compound & case & theory & remark & result \\
\hline
isolated system of one neutral strontium atom and one neutral tellurium atom & lowest-lying state found, unrestricted orbitals & scalar-relativistic PBE0 & unlike r2SCAN's & net number of unpaired spins (0.45 Å apart) 2 \\
gas-phase ligand-exchange TS for MoOCl$_{3}$ + SiH(CH$_{3}$)$_{3}$ → MoH(O)Cl$_{2}$ + SiCl(CH$_{3}$)$_{3}$ & on the doublet surface & ωB97X-D3(BJ) & - & magnitude of the imaginary frequency 170 cm-1; Mo-Si distance (additional bond between the two reactants) 3.14 Å; Mo-Si Mayer bond order (additional bond between the two reactants) 0.22; total Hirshfeld charge on the first reactant's atoms -0.17 e; net spin population on the first reactant's atoms 0.99 \\
clean (111) surface of rhodium & C atom (bonded to 3 H and N; one of 8 alike) of intact adsorbed Sn(NMe2)4, at a coverage of 1.01/nm² & r²SCAN ΔSCF on r²SCAN+rVV10 geometries & not checked against measurements; partly dissociated, with a bond stretched by over 18%; at best metastable, as a reacted form is lower & initial-state part of the C 1s shift (relative to C bonded to 3 H and N in gaseous Sn(NMe2)4, after adding the adsorbate-free surface's work function) 0.94 eV \\
bare iridium(111) & reaction MoCl5 → MoCl4* + Cl*, simulation cell cross-section 1.02 nm² & rev-vdW-DF2//r²SCAN+rVV10 & not checked against measurements & reaction energy (from the separated reactants to the adsorbed products) -3.61 eV \\